{"formula": "chromium gallium carbide MAX phase", "sg": "P6_3/mmc, No. 194", "case": "biaxially strained by -3% in the (0001) plane, cell otherwise fixed", "xc": "optPBE-vdW", "density of states within about 0.2 eV of the Fermi level [states/eV per atom]": 0.744, "energy relative to the unstrained cell [meV/atom]": 26.85, "mean in-plane stress, positive in tension [GPa]": -13.94}
{"formula": "Ir2NiCuAl4", "sg": "Amm2, No. 38", "xc": "GGA-PBEsol", "remark": "without LO-TO splitting", "highest zone-center phonon [cm⁻¹]": 385}
{"formula": "NaFe2BiO6", "sg": "R3, No. 146", "case": "ferromagnetic", "xc": "HSE06", "largest spin moment on one atom [μB]": 3.985}
{"formula": "MgZnSc4Se8", "sg": "F-43m, No. 216", "xc": "PBEsol+U", "computed band gap [eV]": 0.5}
{"formula": "Sc2Se2Te", "sg": "Immm, No. 71", "case": "-1% (001) biaxial strain", "xc": "r²SCAN", "computed band gap [eV]": 0.9}
{"formula": "CsRbCaFeH6", "sg": "P3m1, No. 156", "xc": "GGA-PBEsol", "lowest optical phonon at the zone centre (negative if imaginary) [cm⁻¹]": 53.01}
{"formula": "C22H18Cl2N2Pd", "sg": "P-1, No. 2", "case": "P = 6 GPa", "xc": "SevenNet-l3i5+D3(BJ) (machine-learned potential)", "remark": "without LO-TO splitting", "highest zone-center phonon [cm⁻¹]": 3334}
{"formula": "ZrTaPd8", "sg": "Cmmm", "xc": "LDA", "volume [Å³ per atom]": 15}
{"formula": "FeNb2S6", "sg": "Cm, No. 8", "case": "+1.6% axial strain along [010] at fixed cross-section", "xc": "LDA", "remark": "doubtful", "hole mass (harmonic mean over directions) [m_e]": 1.869}
{"formula": "RbAlS2", "sg": "Immm", "xc": "PET-OMat-S+D3(BJ) (machine-learned potential)", "remark": "without LO-TO splitting", "highest zone-center phonon [cm⁻¹]": 532}
{"formula": "CO2", "sg": "Pnma", "case": "at 2 GPa", "xc": "rev-vdW-DF2", "hole mass (harmonic mean over directions) [m_e]": 3.353}
{"formula": "AgTeS2", "sg": "Pmn2_1, No. 31", "case": "P = 2 GPa", "xc": "HSE06", "computed band gap [eV]": 0.0}
{"formula": "MgPb3Se2Te2", "sg": "R3m, No. 160", "case": "-3% (10-10) biaxial strain", "xc": "HSE06", "computed band gap [eV]": 1.0}
{"formula": "TiNb4", "sg": "C2/m", "xc": "PET-OMAD-S (machine-learned potential)", "bulk modulus [GPa]": 136}
{"formula": "Co2Cu5Al", "sg": "R-3m", "xc": "MACE-MPA-0 (machine-learned potential)", "shear modulus (Hill average) [GPa]": 58.33, "Young's modulus (Hill average) [GPa]": 153.7, "elastic constant C11 [GPa]": 246.8, "elastic constant C12 [GPa]": 112.3, "elastic constant C13 [GPa]": 77.40, "elastic constant C33 [GPa]": 237.7}
{"formula": "PdNi5", "sg": "P-62m, No. 189", "xc": "RPA@PBEsol", "remark": "doubtful: it includes the strain energy of another functional's geometry", "formation energy [eV per atom]": 0.0}
{"formula": "Mn3Ag4In", "sg": "I4/mmm, No. 139", "case": "lattice fixed to that of Mn3Pd4In", "xc": "r²SCAN", "computed band gap [eV]": 0.0}
{"formula": "FeCo4Ga3", "sg": "R-3m", "case": "-3% biaxial strain in the (0001) plane, other dimensions held", "xc": "PBEsol+DMFT", "largest lasting moment of a d shell in the paramagnet [μB]": 2.482, "largest instantaneous moment of a d shell [μB]": 2.707}
{"formula": "CdZn4SSe4", "sg": "I-4m2, No. 119", "xc": "r²SCAN", "hole mass (harmonic mean over directions) [m_e]": 0.313}
{"formula": "ilmenite LN", "case": "[1-100]–[0001] shear strain: +5.4%", "xc": "PBE0", "computed band gap [eV]": 6.3, "measured": "unstrained LiNbO3 (trigonal, R3c): band gap 4.0 eV"}
{"formula": "WVS4", "sg": "Cm, No. 8", "case": "lattice fixed to that of WMoS4", "xc": "PBEsol+DMFT", "largest lasting moment of a d shell in the paramagnet [μB]": 0.292, "largest instantaneous moment of a d shell [μB]": 1.799, "mass enhancement of the quasiparticles": 1.220}
{"formula": "O2BrF", "sg": "Cc, No. 9", "case": "P = 2 GPa", "xc": "HSE06+D3", "lattice constant a [Å]": 8.795, "lattice constant b [Å]": 5.033, "lattice constant c [Å]": 6.224, "density [g/cm³]": 3.581, "mean distance to the nearest neighbour [Å]": 1.649, "shortest distance from Br to its first shell of neighbours [Å]": 1.590}
{"formula": "Ti3Sn2N5", "sg": "C2/m, No. 12", "case": "-3% (010) biaxial strain", "xc": "GGA-PBEsol", "density of states within about 0.2 eV of the Fermi level [states/eV per atom]": 0.462, "energy relative to the unstrained cell [meV/atom]": 20.20, "mean in-plane stress, positive in tension [GPa]": -9.110}
{"formula": "tribarium tungstate (Ba3WO6)", "sg": "Fm-3m, No. 225", "xc": "GGA-PBEsol", "computed band gap [eV]": 2.6}
{"formula": "Ba5Ga5Sn", "sg": "P-6m2, No. 187", "case": "+1.2% (0001) biaxial strain", "xc": "rev-vdW-DF2", "density of states within about 0.4 eV of the Fermi level [states/eV per atom]": 0.439}
{"formula": "Zr3Nb3Ir2", "sg": "Pmm2", "case": "+1.12% shear strain between [100] and [001]", "xc": "GGA-PBEsol", "density of states within about 0.2 eV of the Fermi level [states/eV per atom]": 0.822, "energy relative to the unstrained cell [meV/atom]": 0.348, "shear stress [GPa]": 0.558}
{"formula": "Ca2LuAu7P3", "sg": "I-4m2", "xc": "MACE-MPA-0 (machine-learned potential)", "volume [Å³ per atom]": 20}
{"formula": "AgInGa5", "sg": "P4/mmm, No. 123", "case": "-2.4% (110) biaxial strain", "xc": "r²SCAN", "lattice constant a [Å]": 4.122, "lattice constant c [Å]": 8.108, "density [g/cm³]": 6.902, "mean distance to the nearest neighbour [Å]": 2.832, "shortest distance from Ag to its first shell of neighbours [Å]": 2.817, "longest distance from Ag to its first shell of neighbours [Å]": 3.008}
{"formula": "Ru3Co4Sn2", "sg": "P-3m1, No. 164", "xc": "HSE06", "remark": "not the ground state; doubtful: this method may have relaxed the cell to another structure than the given one", "density of states within about 0.2 eV of the Fermi level [states/eV per atom]": 0.353, "spin polarisation near the Fermi level [%]": -22.49, "largest spin moment on one atom [μB]": 2.260}
{"formula": "HfWO4", "sg": "P4/nmm, No. 129", "case": "+2% (001) biaxial strain", "xc": "r²SCAN", "volume [Å³ per atom]": 11}
{"formula": "Pt4Cu3", "sg": "R3", "xc": "PET-MAD-S 1.6 (machine-learned potential)", "elastic constant C44 [GPa]": 41.32, "Poisson's ratio (Hill average)": 0.388, "longitudinal speed of sound in a polycrystal [km/s]": 3.941, "transverse speed of sound in a polycrystal [km/s]": 1.686, "elastic Debye temperature [K]": 235.8}
{"formula": "Ba6MgLi", "sg": "I4/mmm, No. 139", "xc": "r²SCAN", "bulk modulus [GPa]": 10}